HSE06 hybrid DFT run on monoclinic molybdenum dioxide finished: calculated energy gap = 0.59 eV
HSE06 hybrid DFT run on InSn2I5 (Cmcm) finished: calculated energy gap = 1.51 eV
HSE06 hybrid DFT run on LiGeSeS (P-1) finished: calculated energy gap = 2.16 eV
HSE06 hybrid DFT run on GdIn15Te8Se16 (Cm) finished: calculated energy gap = 2.23 eV
HSE06 hybrid DFT run on Li2LaAlTe4 (I-42m) finished: calculated energy gap = 1.65 eV
r2SCAN+U run on LiCoP2O7 (P2_1/c) finished: calculated energy gap = 1.81 eV
HSE06 hybrid DFT run on Cs6Li5AlAs2Te2Se2 (Ibam) finished: calculated energy gap = 2.36 eV
HSE06 hybrid DFT run on AgAlSeS (P1) finished: calculated energy gap = 2.85 eV
DD-RSH-CAM with spin-orbit coupling run on Al2BiSb (I-42d) finished: calculated energy gap = 0.94 eV
DD-r2SCANH with spin-orbit coupling run on CdGaON (Pca2_1) finished: calculated energy gap = 1.99 eV
HSE06 hybrid DFT run on MnPd15AsS15 (P1) finished: calculated energy gap = 0.11 eV
HSE06 hybrid DFT run on BaP2N4 (P6_322) finished: calculated energy gap = 4.25 eV
r2SCAN meta-GGA run on ZrNb7In20 (Pmm2) finished: calculated energy gap = 0.00 eV
HSE06 hybrid DFT run on Rb5Gd2Sc3O10 (Cmcm) finished: calculated energy gap = 5.08 eV
HSE06 hybrid DFT run on Li2AgI3 (C2/m) finished: calculated energy gap = 3.58 eV
HSE06+D3 run on (NH4)8MnO4(IO4)7 (P-4) finished: calculated energy gap = 3.93 eV